Calculated properties

Q: What does r²SCAN give for Ga8Ni4Sc [I4/mmm, #139]?
A: The mean Bader charge (Sc) is 1.53 e, the mean Bader charge (Ni) is -0.44 e and the mean Bader charge (Ga) is 0.03 e.

Q: What does r²SCAN give for In2Zr4CN [P-3m1, #164]?
A: The mean Bader charge (Zr) is 1.54 e, the mean Bader charge (In) is -0.97 e, the mean Bader charge (C) is -2.23 e and the mean Bader charge (N) is -2.00 e.